{"formula": "Ga2At3", "sg": "I41/amd", "case": "-1.5% biaxial strain parallel to (110)", "xc": "LDA", "remark": "without LO-TO splitting", "highest zone-center phonon [cm-1]": 130}
{"formula": "Zn8SeTe7", "sg": "P3m1", "case": "-1% biaxial strain in the (10-10) plane", "xc": "PET-OMAD-S (machine-learned potential)", "remark": "without LO-TO splitting", "highest zone-center phonon [cm-1]": 222}
{"formula": "Zr8Ni3Ge", "sg": "P422", "case": "using the Zr8Si3Ge cell parameters", "xc": "r2SCAN", "remark": "without LO-TO splitting", "highest zone-center phonon [cm-1]": 212}
{"formula": "AgAlSiTe4", "sg": "I-4", "xc": "r2SCAN", "remark": "without LO-TO splitting", "highest zone-center phonon [cm-1]": 357}
{"formula": "Y2TeSeH2", "sg": "P-6m2", "xc": "PET-OMat-S (machine-learned potential)", "remark": "without LO-TO splitting", "highest zone-center phonon [cm-1]": 1026}
{"formula": "Au2Ag3", "sg": "R-3m", "case": "using the Ni2Ag3 cell parameters", "xc": "SevenNet-l3i5 (machine-learned potential)", "remark": "without LO-TO splitting", "highest zone-center phonon [cm-1]": 220}
{"formula": "thorium nitride iodide", "sg": "P4/nmm", "xc": "HSE06+D3(BJ)", "remark": "without LO-TO splitting", "highest zone-center phonon [cm-1]": 584}
{"formula": "SrAuSb", "sg": "P-6m2", "case": "+0.8% uniaxial strain along [11-20]", "xc": "PBEsol", "remark": "without LO-TO splitting", "highest zone-center phonon [cm-1]": 156}
{"formula": "Zn2P", "sg": "Fm-3m", "xc": "r2SCAN", "remark": "without LO-TO splitting", "highest zone-center phonon [cm-1]": 171}
{"formula": "CrFeCoSi", "sg": "F-43m", "xc": "SevenNet-0 (machine-learned potential)", "remark": "without LO-TO splitting", "highest zone-center phonon [cm-1]": 336}
{"formula": "Mg3CdSe2Te2", "sg": "R3m", "xc": "PET-MAD-S 1.6 (machine-learned potential)", "remark": "without LO-TO splitting", "highest zone-center phonon [cm-1]": 318}
{"formula": "Sr4P2HBr", "sg": "R-3m", "xc": "r2SCAN", "remark": "without LO-TO splitting", "highest zone-center phonon [cm-1]": 652}
{"formula": "diyttrium carbide electride", "sg": "R-3m", "xc": "r2SCAN", "remark": "without LO-TO splitting", "highest zone-center phonon [cm-1]": 401}
{"formula": "InHCl", "sg": "I4/mmm", "case": "6 GPa", "xc": "PBEsol", "remark": "doubtful: two programs disagree under PBEsol; without LO-TO splitting", "highest zone-center phonon [cm-1]": 3999}
{"formula": "IrWO4", "sg": "I41md", "xc": "r2SCAN", "remark": "without LO-TO splitting", "highest zone-center phonon [cm-1]": 761}
{"formula": "NiZn2Si", "sg": "I-4m2", "xc": "PET-OMat-S (machine-learned potential)", "remark": "without LO-TO splitting", "highest zone-center phonon [cm-1]": 243}
{"formula": "ordered Rb0.6Li0.4I", "sg": "Immm", "xc": "MACE-MPA-0 (machine-learned potential)", "remark": "without LO-TO splitting", "highest zone-center phonon [cm-1]": 307}
{"formula": "rock-salt barium telluride", "sg": "Fm-3m", "xc": "rev-vdW-DF2", "remark": "without LO-TO splitting", "highest zone-center phonon [cm-1]": 96}
{"formula": "ScCd3AlO6", "sg": "R3m", "case": "16 GPa", "xc": "HSE06", "remark": "without LO-TO splitting", "highest zone-center phonon [cm-1]": 798}
{"formula": "MgLaGa2", "sg": "P4/mmm", "xc": "PBEsol", "remark": "without LO-TO splitting", "highest zone-center phonon [cm-1]": 223}
{"formula": "ruthenium tetraphosphide", "sg": "P21/c", "case": "using the CdP4 cell parameters", "xc": "PET-OMAD-S (machine-learned potential)", "remark": "without LO-TO splitting", "highest zone-center phonon [cm-1]": 378}
{"formula": "Cu3Au-type PtCu3", "case": "+1.2% biaxial strain parallel to (001)", "xc": "PBEsol", "remark": "without LO-TO splitting", "highest zone-center phonon [cm-1]": 240}
{"formula": "Bi4Se4I3Cl", "sg": "Cm", "xc": "rVV10", "remark": "without LO-TO splitting", "highest zone-center phonon [cm-1]": 177}
{"formula": "ZnInAlS4", "sg": "I-4", "xc": "PBEsol", "remark": "without LO-TO splitting", "highest zone-center phonon [cm-1]": 437}
{"formula": "MgGa2SnO6", "sg": "R3", "xc": "MACE-MPA-0 (machine-learned potential)", "remark": "without LO-TO splitting", "highest zone-center phonon [cm-1]": 634}
{"formula": "RbGeSbI6", "sg": "P312", "xc": "r2SCAN", "remark": "without LO-TO splitting", "highest zone-center phonon [cm-1]": 159}
{"formula": "LiScSTe", "sg": "P3m1", "case": "using the LiLuSTe cell parameters", "xc": "MACE-MPA-0 (machine-learned potential)", "remark": "without LO-TO splitting", "highest zone-center phonon [cm-1]": 345}
{"formula": "ThCr2Si2-type SrCo2Si2", "case": "+1% biaxial strain parallel to (001), zero out-of-plane strain", "xc": "MACE-MPA-0 (machine-learned potential)", "remark": "without LO-TO splitting", "highest zone-center phonon [cm-1]": 321}
{"formula": "Ga2AlAsSb2", "sg": "P3m1", "xc": "LDA", "remark": "without LO-TO splitting", "highest zone-center phonon [cm-1]": 335}
{"formula": "Ga2PBi", "sg": "I-42d", "xc": "PBEsol", "remark": "without LO-TO splitting", "highest zone-center phonon [cm-1]": 343}
{"formula": "SiF3", "sg": "Fm-3m", "xc": "PBEsol", "remark": "without LO-TO splitting", "highest zone-center phonon [cm-1]": 651}
{"formula": "Be2Zn2Se3Te", "sg": "R3m", "xc": "PBEsol", "remark": "without LO-TO splitting", "highest zone-center phonon [cm-1]": 541}